CrCu6O8Cl (space group Fm-3m, #225) by r2SCAN => V/N 11.2 A^3/atom
MnLaGe3 (space group I4mm, #107) by r2SCAN => V/N 20.2 A^3/atom